Task: estimate the PBEsol result for H2ZnSO5 (P-1) (-1.2% (100) biaxial strain).
Answer: directional harmonic mean hole mass ⟨1/m_h*⟩⁻¹ 1.983 m_e, energy relative to the unstrained structure 1.612 meV per atom and ⟨σ_∥⟩ (tension positive) -1.733 GPa

Q: What does GLLB-SC give for HfTiO4 (P21/m) (remark: doubtful)?
A: The directional harmonic mean hole mass ⟨1/m_h*⟩⁻¹ is 1.764 m_e.

Task: estimate the PBE result for rutile ZnF2 (P42/mnm) (+2.4% biaxial strain in the (001) plane) (remark: doubtful).
Answer: directional harmonic mean hole mass ⟨1/m_h*⟩⁻¹ 1.732 m_e

Task: estimate the GLLB-SC result for Se5S (P1) (+1% uniaxial strain along [001]) (remark: doubtful).
Answer: directional harmonic mean hole mass ⟨1/m_h*⟩⁻¹ 0.505 m_e

Q: What does PBE+SOC give for PbSiO3 (Pm-3m) (-0.8% biaxial strain in the (111) plane)?
A: The directional harmonic mean hole mass ⟨1/m_h*⟩⁻¹ is 0.474 m_e.

Task: estimate the PBE+D3(BJ) result for Sn3S5Se (P3m1) (uniaxially strained by +1.5% along [0001]).
Answer: directional harmonic mean hole mass ⟨1/m_h*⟩⁻¹ 0.529 m_e, energy relative to the unstrained structure 0.240 meV per atom and uniaxial stress (+ tensile, − compressive) 0.398 GPa

Q: What does PBEsol give for InGa2N3 (P3m1) (+6.75% shear strain between [11-20] and [0001]) (remark: doubtful: the gap is so narrow that the bands may be inverted)?
A: The directional harmonic mean hole mass ⟨1/m_h*⟩⁻¹ is 0.266 m_e.

Q: What does PBEsol give for Ge3SnZr2O9 (Cmmm) (at 12 GPa) (remark: doubtful)?
A: The directional harmonic mean hole mass ⟨1/m_h*⟩⁻¹ is 1.386 m_e.

Task: estimate the PBEsol result for FeLa2LiO6 (R-3) (-2.4% (0001) biaxial strain).
Answer: directional harmonic mean hole mass ⟨1/m_h*⟩⁻¹ 1.091 m_e, maximum local spin moment 2.259 Bohr magnetons, energy relative to the unstrained structure 9.887 meV per atom and ⟨σ_∥⟩ (tension positive) -5.870 GPa

Task: estimate the revPBE+D3 result for SnZnF6 (Pm) (remark: doubtful).
Answer: directional harmonic mean hole mass ⟨1/m_h*⟩⁻¹ 8.890 m_e

Q: What does r2SCAN give for Al4P3As (Cm) (-2.4% uniaxial strain along [010])?
A: The directional harmonic mean hole mass ⟨1/m_h*⟩⁻¹ is 0.341 m_e, the energy relative to the unstrained structure is 5.256 meV per atom and the uniaxial stress (+ tensile, − compressive) is -3.356 GPa.

Task: estimate the LAK result for Al2ScYO6 (P2_1/c).
Answer: directional harmonic mean hole mass ⟨1/m_h*⟩⁻¹ 1.292 m_e

Q: What does PBE give for Hf2SrSnO6 (Pmm2) (remark: doubtful)?
A: The directional harmonic mean hole mass ⟨1/m_h*⟩⁻¹ is 1.417 m_e.

Q: What does LDA give for MgCdZnO3 (Cm) (at 4 GPa)?
A: The directional harmonic mean hole mass ⟨1/m_h*⟩⁻¹ is 0.486 m_e.

Task: estimate the PBE result for Ca2AuN (Fm-3m) (at 2.5 GPa) (remark: doubtful: the gap is so narrow that the bands may be inverted).
Answer: directional harmonic mean hole mass ⟨1/m_h*⟩⁻¹ 0.223 m_e

Q: What does PBEsol give for Si2COS (Cc)?
A: The directional harmonic mean hole mass ⟨1/m_h*⟩⁻¹ is 1.634 m_e.

Task: estimate the PBE+D3(BJ) result for MoWSe2Te2 (P3m1) (+2.25% shear deformation between [11-20] and [0001]).
Answer: directional harmonic mean hole mass ⟨1/m_h*⟩⁻¹ 1.047 m_e, energy relative to the unstrained structure 0.936 meV per atom and shearing stress 0.604 GPa

Q: What does PBEsol give for a two-dimensional structure of SbI3?
A: The directional harmonic mean hole mass ⟨1/m_h*⟩⁻¹ is 1.661 m_e.

Q: What does LDA give for Hf2ZrBa3O9 (P4/mmm) (uniaxially strained by +3% along [001]) (remark: doubtful)?
A: The directional harmonic mean hole mass ⟨1/m_h*⟩⁻¹ is 1.232 m_e.

Task: estimate the PBE+D3 result for Rb4Si2GeCS2 (Cm) (+2.4% uniaxial strain along [100], other dimensions held) (remark: doubtful).
Answer: directional harmonic mean hole mass ⟨1/m_h*⟩⁻¹ 1.861 m_e

Task: estimate the PBEsol result for AlYO3 (Imma) (uniaxially strained by +0.75% along [001]).
Answer: directional harmonic mean hole mass ⟨1/m_h*⟩⁻¹ 0.972 m_e, energy relative to the unstrained structure 0.596 meV per atom and uniaxial stress (+ tensile, − compressive) 2.751 GPa

Task: estimate the LDA result for ordered SnS1.25Se0.75 (R3m) (uniaxially strained by -2.25% along [1-100]) (remark: doubtful: the gap is so narrow that the bands may be inverted).
Answer: directional harmonic mean hole mass ⟨1/m_h*⟩⁻¹ 0.613 m_e

Q: What does r2SCAN+D3(BJ) give for Ga2Sc2YN5 (Imm2) (uniaxially strained by -1.6% along [001])?
A: The directional harmonic mean hole mass ⟨1/m_h*⟩⁻¹ is 0.445 m_e, the energy relative to the unstrained structure is 3.227 meV per atom and the uniaxial stress (+ tensile, − compressive) is -5.854 GPa.

Q: What does PBEsol give for Sc2In2AlN5 (Imm2) (remark: doubtful)?
A: The directional harmonic mean hole mass ⟨1/m_h*⟩⁻¹ is 0.559 m_e.